1. RbKSiS3 (C2/m, #12): r²SCAN+rVV10 formation energy -1.32 eV per atom
2. Ti2Au3Cd2 (I4/mmm, #139): r²SCAN+rVV10 formation energy -0.33 eV per atom
3. MgIr2Si2 (I4/mmm): PBEsol formation energy -0.66 eV per atom
4. KPd3Bi2Te2 (P-3m1, #164): r²SCAN+rVV10 formation energy -0.51 eV per atom
5. SrYbRh4 (F-43m): r²SCAN formation energy -0.42 eV per atom
6. CsAuIBr2 (I4/mmm, #139): r²SCAN+rVV10 formation energy -0.94 eV per atom
7. BaI2Cl4 (I4/mmm, #139): r²SCAN formation energy -1.29 eV per atom
8. Ca3Sn2Ge3 (Cmcm, #63): r²SCAN+rVV10 formation energy -0.53 eV per atom
9. K2BaBr4 (I-42d, #122): r²SCAN+rVV10 formation energy -2.22 eV per atom
10. Na2TeO3 (Cc): r²SCAN formation energy -1.61 eV per atom; vs measured: Na2TeO3 (P21/c): formation enthalpy -1003 kJ/mol
11. LaYbIn4 (P-6m2, #187): PBE formation energy -0.47 eV per atom
12. LiIrGa2 (P4/mmm, #123): r²SCAN formation energy -0.39 eV per atom
13. Mg2Rh4TlSn (I41/amd, #141): r²SCAN formation energy -0.51 eV per atom
14. HfTi2S6 (P21/m, #11): r²SCAN formation energy -1.59 eV per atom
15. Cs2LiLaI6 (P-3m1): r²SCAN+rVV10 formation energy -1.70 eV per atom
16. Rb3PdF5 (P4/mbm, #127): r²SCAN formation energy -2.48 eV per atom